Simulation summary

r²SCAN predicts that tetragonal CrRh4Pt4 (space group I4/mmm) has a plasma frequency of 6.12 eV, a rms Fermi velocity of 4.44 ×10⁵ m/s, a resistivity times mean free path of 6.29 ×10⁻¹⁶ Ω m², a lowest plasma frequency of 5.96 eV, a highest plasma frequency of 6.45 eV and a resistivity times mean free path along best axis of 5.67 ×10⁻¹⁶ Ω m².
r²SCAN predicts that tetragonal Ti4CrRh3 (space group P4/mmm) has a states at the Fermi level per eV per atom of its element (Ti 3d) of 0.82, a states at the Fermi level per eV per atom of its element (Cr 3d) of 0.68 and a states at the Fermi level per eV per atom of its element (Rh 4d) of 0.58.
r²SCAN predicts that rhombohedral Cu2AuSn4 (space group R-3m) has a states at the Fermi level per eV per atom of its element (Cu 3d) of 0.10, a states at the Fermi level per eV per atom of its element (Au 5d) of 0.092, a states at the Fermi level per eV per atom of its element (Sn 5s) of 0.096 and a states at the Fermi level per eV per atom of its element (Sn 5p) of 0.36.
r²SCAN predicts that tetragonal Ta3Nb4Sn (space group P4/mmm) has a colour CIELAB (L*) of 78, a colour CIELAB (a*) of 2, a colour CIELAB (b*) of 7 and a colour CIELAB (C*) of 7.
r2SCAN+rVV10 gives orthorhombic La3RuSb (space group Pnma) a formation energy of -0.8 eV per atom.
r2SCAN+rVV10 predicts that tetragonal Cs3Ca2At2Cl5 (space group I4/mmm) has a nearest neighbours (Ca–Cl) of 2.69 Å, a nearest neighbours (Ca–At) of 3.21 Å and a nearest neighbours (Cs–Cl) of 3.67 Å.
r2SCAN+rVV10 gives triclinic C14H12MnN2O4S (space group P-1) an electron mass (at 10° from b) of 3.9 m_e and an electron mass (at 17° from the normal to the bc plane) of 16 m_e.
r2SCAN+rVV10 predicts that rhombohedral Ac2IrBr (space group R-3m) has a plasma frequency of 2.33 eV, a rms Fermi velocity of 5.19 ×10⁵ m/s, a resistivity times mean free path of 48.9 ×10⁻¹⁶ Ω m², a lowest plasma frequency of 0.93 eV, a highest plasma frequency of 2.77 eV and a resistivity times mean free path along best axis of 35.0 ×10⁻¹⁶ Ω m².
r²SCAN gives Ba2TiGe2O8 (space group P4bm) a quadrupole coupling size (Ti) of 5.91 MHz, a highest NQR line (Ti) of 1.27 MHz, a field gradient Vzz (Ge) of -8.48 ×10²¹ V/m², a field gradient's asymmetry (Ge) of 0.90, a quadrupole coupling size (Ge) of 40.2 MHz and a highest NQR line (Ge) of 6.24 MHz.
r²SCAN gives orthorhombic Ba2SrCrN4 (space group Pmmn) an electrons per atom (filled shells, Ba 5p) of 5.9, a band centre from the valence band top (filled shells, Ba 5p) of -12.25 eV, an electrons per atom (filled shells, Cr 3d) of 4.3, a band centre from the valence band top (filled shells, Cr 3d) of -3.33 eV, an electrons per atom (filled shells, N 2p) of 4.3 and a band centre from the valence band top (filled shells, N 2p) of -2.11 eV.
r²SCAN gives monoclinic KPuTiO5 (space group C2/c) an electron density of states mass of 11 m_e, an effective density of conduction states at 300 K of 9.4e+20 per cm³, a distance to the next conduction band of its spin of 0.00 eV, a distance to the conduction bottom of the other spin of 0.50 eV, a hole mass of 3.4 m_e and a hole density of states mass of 2.4 m_e.
r2SCAN+rVV10 gives CaIn4Bi2 (space group P21/c) a nearest neighbours (In–In) of 2.92 Å, a nearest neighbours (In–Bi) of 3.08 Å and a nearest neighbours (Ca–Bi) of 3.19 Å.
r2SCAN+rVV10 predicts that monoclinic Ba3Bi2Sb4 (space group C2/m) has a reflectance (450 nm) of 47 %, a reflectance (550 nm) of 44 %, a reflectance (633 nm) of 44 % and a reflectance (650 nm) of 44 %.
r²SCAN gives BaPdO2 (space group Cmcm) an electron effective mass of 2.10 electron masses.
r²SCAN gives Sc6ZrIn5 (space group Immm) a site moments (Zr) of 0.54 μB.
r²SCAN predicts that tetragonal Tl2PbTa2O7 (space group I4/mmm) has a calculated least direct gap with spin-orbit coupling of 2.81 eV.